YB6 (Pm-3m), C substituting for B, 4.17% C
functional: PBEsol
N(E) within ~0.4 eV of EF: 0.128 states/eV per atom

monoclinic GeMoSi5W2 (Cm, monoclinic)
functional: SevenNet-0 (machine-learned potential)
E_f: -0.40 eV atom⁻¹

cubic AgAu3Cd4Sb4 (P-43m, cubic)
functional: PET-OMAD-S (machine-learned potential)
bulk modulus B: 76 GPa

Fe2CoNi (Imm2), (100) surface, 7.4 Å film
functional: LDA
remark: doubtful: it includes the strain energy of another functional's geometry
surface energy γ: 2.88 J/m^2

trigonal La3O6Y(11-20) surface (P3m1, trigonal), thickness t = 7.7 Å
functional: SevenNet-0+D3(BJ) (machine-learned potential)
surface energy γ: 1.22 J/m^2

In2Ga2AlP5 (Cm), Ti substituting for In (site 1 of 2), 1 in 6
functional: PBE
computed width of the largest electronic gap close to EF: 0.481 eV
computed gap between the highest occupied and lowest unoccupied levels: 0.000 eV

tetragonal O2Si(110) surface (I-4, tetragonal), thickness t = 18.8 Å
functional: PBE
E_vac − E_CBM: 4.36 eV
experimental value: O2Si (amorphous): electron affinity 0.9 eV (298 K)

HfTi2VO8 (P2)
functional: PET-OMat-S (machine-learned potential)
highest zone-center phonon frequency of the computed cell: 795.1 cm⁻¹
ΔE_mix vs. C222 Ti3VO8 and C222 Hf3VO8: 6.577 meV/atom

hcp Co(0001) surface (P63/mmc, hexagonal), thickness t = 11.9 Å
functional: PBEsol
mean nearest-neighbour (NN) spacing: 2.398 Å
distance between the top and bottom atomic planes of the slab: 9.837 Å
shortest nearest-neighbor distance: 2.390 Å

monoclinic Al2As4Ga4PSb (C2, monoclinic)
functional: GFN1-xTB (tight binding)
V/N: 23.7 Å³/atom

monoclinic C8Si7Sn (Pm, monoclinic), neutral Si monovacancy (V_Si) (site 1 of 7), 32-atom supercell, elemental reference states
functional: r2SCAN
E_f: 7.41 eV

NiCuAl2 (Cm)
functional: PBE
N(E) within ~0.2 eV of EF: 0.240 states/eV per atom
average vF: 8.149 10⁵ m/s

AsPTa2, thin (11-20)-oriented layer, ~10 Å thick
functional: r2SCAN+SOC
N(E) within ~0.2 eV of EF: 0.461 states/eV per atom

B1 OSr(110) surface, thickness t = 3.6 Å
functional: r2SCAN
remark: doubtful: it includes the strain energy of another functional's geometry
surface energy γ: 1.05 J/m^2

trigonal BInPSb(11-20) surface (P3m1, trigonal), thickness t = 3.9 Å
functional: PBE0@PBE
E_vac − E_CBM: 3.70 eV

monoclinic As2S8TiZn (C2, monoclinic), nanosheet, 1 ML
functional: LDA
VBM depth below vacuum: 6.10 eV